First-principles data

CaAu$_2$Al intermetallic (space group R-3m, #166) by r2SCAN → cell volume per atom 21.7 Å^3/atom